Simulation summary

B5P3AsSb (R3m)
functional: HSE06 hybrid DFT
computed E_gap: 0.80 eV

Br₆MgSn (R3̄)
functional: evGW0@r2SCAN
computed E_gap: 3.22 eV

CGe₄Sn (P3m1)
functional: HSE12
computed E_gap: 0.00 eV

Ga2MoWO8F2 (P-4m2), +1.6% uniaxial strain along [100], other dimensions held
functional: HSE06 hybrid DFT
computed E_gap: 4.79 eV